Simulation summary

Q: What does transition-state theory on r²SCAN+rVV10 (no better than guessing on published processes) give for the initial uptake of MoO2Cl2 after the inhibitor butanethiol (100 Pa; a layer with a one-molecule gap in each cell wherever it stays) on adsorbate-free TiC(100) paired with non-crystalline HfO₂ bearing 6.7 OH per square nanometre (precursor at 10 Pa) (remark: this method missed its lab check on sticking probabilities; first steps on ideal surfaces, not a film's selectivity; one patch of a glass that a learned potential made; this approach missed its lab check on selectivity)?
A: The log₁₀(r(TiC(100))/r(HfO₂)), T = 250 °C is 0.0.